Compound  Space group  Case  Functional  Result  experiment
Mg₂Ag₂BiSb  P4̄m2, #115  -  PBEsol  density of states within about 0.4 eV of the Fermi level 0.196 states/eV per atom; highest zone-centre vibration of the computed cell 193.0 cm⁻¹; energy of mixing from MgAgSb and MgAgBi in the F-43m structure 2.671 meV/atom  -
NaCl-type BaTe  -  at 3 GPa  PBEsol  bulk modulus 45 GPa  BaTe (Fm-3m): bulk modulus 29.4 GPa (high-pressure x-ray diffraction)